Calculated properties

* KHgBe2F8 [C2/m]: r²SCAN d_NN(Be–F) 1.48 Å, d_NN(Hg–F) 2.07 Å, d_NN(K–F) 2.69 Å
* Bi8Sn3 [P-1, triclinic]: r2SCAN+rVV10 occupation n_5s per Sn atom 1.6, barycentre of the filled part of the Sn 5s band referenced to the Fermi energy -6.81 eV, occupation n_5p per Sn atom 2.4, barycentre of the filled part of the Sn 5p band referenced to the Fermi energy -3.14 eV, occupation n_6s per Bi atom 1.9, barycentre of the filled part of the Bi 6s band referenced to the Fermi energy -10.87 eV
* CuNiCa2As2 [P-6m2, hexagonal]: r²SCAN theoretical E_g 0.00 eV
* BeHg3Te4 [I-42m, tetragonal]: r2SCAN+rVV10 elastic shear modulus 17.8 GPa, modulus of elasticity 47.4 GPa, Poisson's coefficient ν 0.33, crystallographic density D_x 7.50 g cm⁻³, bulk modulus under hydrostatic loading 47.2 GPa, universal anisotropy index A^U 0.82
* SnAgTeO6 [C2/c, monoclinic]: r²SCAN electric field gradient V_zz at Ag -12.1 ×10²¹ V/m², silver electric field gradient (EFG) asymmetry parameter 0.32, electric field gradient V_zz at Sn 10.2 ×10²¹ V/m², tin electric field gradient (EFG) asymmetry parameter 0.85, electric field gradient V_zz at Te 7.25 ×10²¹ V/m², tellurium electric field gradient (EFG) asymmetry parameter 0.19
* SnBeK2Cl6 [R3, rhombohedral]: r2SCAN+rVV10 mean atomic volume 30.8 Å³ per atom
* Sc6SbAs2S3 [C2/m, monoclinic]: r²SCAN Fermi-level DOS including spin-orbit effects 0.38 per eV per atom
* Pu3InNa4S8 [R-3m, rhombohedral]: r²SCAN local magnetic moment on Pu 4.73 Bohr magnetons
* HfZrMnFe [F-43m]: r²SCAN average Bader charge of Hf 0.99 e, average Bader charge of Zr 1.15 e, average Bader charge of Mn -0.90 e, average Bader charge of Fe -1.24 e
* CrMoW6 [Cmmm, orthorhombic]: r²SCAN size of the Cr NMR quadrupolar coupling C_Q 0.607 MHz, highest Cr NQR frequency 0.304 MHz
* RbK2AlP2 [Ibam]: r2SCAN+rVV10 m_e* 0.27 m0
* La2AgAl [P4/mmm]: r²SCAN C11 70.6 GPa, C12 34.2 GPa, C13 45.0 GPa, C33 78.0 GPa, C44 30.6 GPa, C66 38.9 GPa
* CaAg3Al3 [P21/m]: r²SCAN Ca 3d contribution to N(E_F) in states per eV per Ca atom 0.37, Ag 4d contribution to N(E_F) in states per eV per Ag atom 0.046, Al 3p contribution to N(E_F) in states per eV per Al atom 0.34
* Sc4CBiSb [Cmcm, orthorhombic]: r²SCAN C11 151 GPa, C12 39.9 GPa, C13 39.8 GPa, C22 166 GPa, C23 39.9 GPa, C33 151 GPa
* BiRbS2 [R3m, rhombohedral]: r2SCAN+rVV10 shifted to the HSE06 gap ordinary refractive index at 589 nm 3.12, c-axis refractive index at 589 nm 2.79
* BeAg2SiTe4 [I-4, tetragonal]: r2SCAN+rVV10 elastic shear modulus 19.7 GPa, modulus of elasticity 52.6 GPa, Poisson's coefficient ν 0.33, crystallographic density D_x 5.74 g cm⁻³, bulk modulus under hydrostatic loading 52.6 GPa, universal anisotropy index A^U 0.78
* TaNp3U2N6 [C2/m, monoclinic]: r²SCAN theoretical E_g 0.00 eV
* Dy3FeGaS7 [P63]: r²SCAN average spin moment per Fe atom including induced moments 3.88 Bohr magnetons
* Pa3K4Si4O17 [C2/m, monoclinic]: r²SCAN saturation magnetic polarisation J_s 0.024 T
* Ag5Br4F [R3m, rhombohedral]: r2SCAN+rVV10 hull distance 115 meV per atom, atomisation energy per atom 2.73 eV atom⁻¹, crystallographic density D_x 5.50 g cm⁻³
* BiHgN [P-1]: r2SCAN+rVV10 Bi 6s contribution to N(E_F) in states per eV per Bi atom 0.016, Bi 6p contribution to N(E_F) in states per eV per Bi atom 0.34, Hg 5d contribution to N(E_F) in states per eV per Hg atom 0.009, N 2p contribution to N(E_F) in states per eV per N atom 0.008
* Na4Mn2P2O7F6 [P2/c, monoclinic]: r2SCAN+U effective valence band density of states (300 K) 1.3e+21 cm^-3, ΔE to next VB (same spin) 0.00 eV, energy offset to the valence-band maximum of the other spin channel 0.19 eV
* ZrP2Se6 [P4_2/m, tetragonal]: r2SCAN+rVV10 hole eff. mass (ab plane) 1.4 m0, hole effective mass along the c axis 0.31 m0
* Sm2O2Se [P-3m1, trigonal]: r²SCAN hole eff. mass (ab plane) 0.60 m0, hole effective mass along the c axis 3.5 m0
* Cu2CeNa2Se4 [C2/m, monoclinic]: r2SCAN+SOC spin splitting of the valence band 0.00 meV, coefficient α of the SOC-induced valence-band spin splitting 0.00 eV Å, CB spin splitting 0.00 meV, linear spin-splitting coefficient of the conduction band 0.00 eV Å
* Nb6O13 [C2/m, monoclinic]: r²SCAN reflectance dip wavelength 480 nm, reflectivity at the bottom of the spectral dip 11 %
* Ac2CeRb2O6 [C2/m, monoclinic]: r2SCAN shifted to the HSE06 gap RI at 589 nm (close to the ab-plane normal) 1.73, refractive index at 589 nm for light polarized at 3° to a 1.87, RI at 589 nm (along b) 1.87
* Pt8Rh [I4/mmm, tetragonal]: r²SCAN C11 374 GPa, C12 167 GPa, C13 222 GPa, C33 332 GPa, C44 104 GPa, C66 55.3 GPa
* FeNaGe2O6 [C2/c, monoclinic]: r2SCAN+U bulk modulus 90 GPa
* CaLaNi2 [Amm2]: r²SCAN plasma frequency ω_p 3.51 eV, Fermi velocity v_F (rms) 3.86 ×10⁵ m/s, ρ_0 × λ 16.2 ×10⁻¹⁶ Ω m², min. plasma freq. 2.90 eV, maximum plasma frequency 3.88 eV, electrical resistivity times electron mean free path (ρ·λ) for transport along the best axis 13.8 ×10⁻¹⁶ Ω m²
* Hf4VIr3 [I4/mmm]: r²SCAN ρλ product along the least favorable axis 27.3 ×10⁻¹⁶ Ω m², transport spin polarization P_t 35 %
* Tl3Cs2Cl5 [C2/m, monoclinic]: r2SCAN+rVV10 shifted to the HSE06 gap RI at 589 nm (along b) 1.87, RI at 589 nm (close to the ab-plane normal) 1.92, refractive index at 589 nm for light polarized at 5° to a 1.94